First-principles data

Q: What does r2SCAN+rVV10 with HSE06 band edges give for the 2D heterostructure Bi2Te2Se/In2Se3-tet?
A: The conduction band step from In2Se3-tet to Bi2Te2Se is -1.110 eV.

Task: estimate the r2SCAN meta-GGA result for the 197Au Mössbauer spectrum of Cu6AuSn (P-6m2).
Answer: Au quadrupole splitting -0.01 mm/s, V_zz at the Au nucleus -0.12 ×10²¹ V/m² and η_Q(Au) 0.37

Q: What does r2SCAN with HSE06 band edges give for a substitutional Sn impurity at the Bi site in Bi6Ti3TeO18 (P1) (Wyckoff site 1a, x = 0, y = 0, z = 0)?
A: The zero-phonon line (ZPL) for electron capture at q = 0 is 1.88 eV, the Franck–Condon relaxation energy on electron trapping by the 0 charge state is 1.18 eV, the ⟨ħω⟩ (e⁻ capture, initial q = 0) is 48 meV, the HR factor S, lower limit (e⁻ capture, charge state 0) is 24.6, the classical barrier for electron capture by multiphonon emission at a center of charge 0 is 0.10 eV and the emission peak energy for radiative electron capture in charge state 0 is 0.69 eV.

Task: estimate the r2SCAN meta-GGA result for SrIrGa2 (Pmmn).
Answer: V_zz at the Ir nucleus 6.74 ×10²¹ V/m² and η_Q(Ir) 0.28

Task: estimate the r2SCAN meta-GGA result for Ba2CaB6O12 (R-3c) (at 300 K).
Answer: median heat-carrier MFP 29 nm and median lifetime of the phonons responsible for heat conduction 7.1 ps

Task: estimate the r2SCAN meta-GGA result for CaPtZnGa2 (Imm2).
Answer: V_zz at the Pt nucleus -8.61 ×10²¹ V/m² and η_Q(Pt) 0.48

Q: What does r2SCAN meta-GGA give for Ti3Fe2Cu (P4/mmm)?
A: The spin-wave bandwidth is 506 meV.

Q: What does HSE06 + spin-orbit coupling give for p-type conduction in C11H9CuIN3O (P-1) (remark: The holes are so heavy that they may hop rather than move in bands, which the calculation assumes)?
A: The Seebeck coefficient at 900 K and a carrier concentration of 1e+21 cm⁻³ is 221 uV/K.

Q: What does r2SCAN + spin-orbit coupling give for FeCuAl2 (P4/mmm)?
A: The orbital moment per Fe atom (M ∥ c) is 0.041 Bohr magnetons and the iron orbital moment m_orb for S ∥ a is 0.044 Bohr magnetons.

Q: What does r2SCAN meta-GGA give for MoPd4Cu (Pmmm)?
A: The universal elastic anisotropy (A_U) is 8.2.

Q: What does r2SCAN + spin-orbit coupling give for V2Pd9Ag (P4/mmm)?
A: The orbital moment per V atom (M ∥ c) is 0.007 Bohr magnetons and the vanadium orbital moment m_orb for S ∥ a is 0.013 Bohr magnetons.

Task: estimate the r2SCAN with HSE06 band edges result for a substitutional Ta impurity at the Zr site in polar orthorhombic ZrO2 (defect formation energy minimized over growth conditions).
Answer: ΔE_f(q = 0) with the Fermi energy at the VBM 0.82 eV